Computed values

Task: estimate the r2SCAN+rVV10 result for HF-treated amorphous HfO2 (bare before treatment, 5.0 HF/nm² adsorbed) (simulation cell with a 1.20 nm² cross-section parallel to the surface) (remark: a rebuilt layer, which a real surface needn't reach; one patch of a glass that a learned potential made).
Answer: mean Bader charge per added hydrogen atom bonded to 1 O 0.63 e and mean length of the H-O bonds formed by added H with O coordination number 1 0.972 Å